Calculated properties

At the DFT-r2SCAN level, wolframite InTaO4 shows a shear modulus G of 76 GPa and a Young's modulus of elasticity of 202 GPa. According to DFT-r2SCAN, CuAu-type CuInS2 has a shear modulus G of 27 GPa and a Young's modulus of elasticity of 73 GPa. According to r2SCAN+rVV10, Ca2HgSb (space group Amm2) has a shear modulus G of 28.1 GPa and a Young's modulus of elasticity of 70 GPa. According to DFT-r2SCAN, Ru3Pt (space group P-6m2) has a shear modulus G of 148 GPa and a Young's modulus of elasticity of 384 GPa. At the DFT-r2SCAN level, CuTi5S10 (space group P-1) shows a shear modulus G of 34 GPa and a Young's modulus of elasticity of 85 GPa. At the DFT-r2SCAN level, NaInO2 (space group R-3m) shows a shear modulus G of 65 GPa and a Young's modulus of elasticity of 161 GPa. According to DFT-r2SCAN, Ca2AsI (space group R-3m) has a shear modulus G of 22 GPa and a Young's modulus of elasticity of 53 GPa. At the r2SCAN+rVV10 level, RaCd2P2 (space group P-3m1) shows a shear modulus G of 34 GPa and a Young's modulus of elasticity of 85 GPa. At the DFT-r2SCAN level, Sc2BiAs (space group P63/mmc) shows a shear modulus G of 47 GPa and a Young's modulus of elasticity of 116 GPa. At the DFT-PBEsol level, MoCoB (space group Pnma) shows a shear modulus G of 193 GPa and a Young's modulus of elasticity of 486 GPa. According to r2SCAN+rVV10, MgAl2SiN4 (space group Pmn2_1) has a shear modulus G of 122 GPa and a Young's modulus of elasticity of 305 GPa. According to DFT-r2SCAN, Ti4Cu2O (space group Fd-3m) has a shear modulus G of 88 GPa and a Young's modulus of elasticity of 224 GPa. According to DFT-r2SCAN, NiRhAl2 (space group Fm-3m) has a shear modulus G of 40 GPa and a Young's modulus of elasticity of 113 GPa. At the DFT-r2SCAN level, NbVCr (space group Imma) shows a shear modulus G of 82 GPa and a Young's modulus of elasticity of 217 GPa. When Na2SO4 (thenardite, Fddd) is measured, the shear modulus is 22.3 GPa (single crystal, 298 K, isotropic average). According to DFT-r2SCAN, phase II Na2SO4 has a shear modulus G of 24 GPa and a Young's modulus of elasticity of 62 GPa. According to DFT-r2SCAN, LaCoSb3 (space group Pbcm) has a shear modulus G of 41 GPa and a Young's modulus of elasticity of 103 GPa.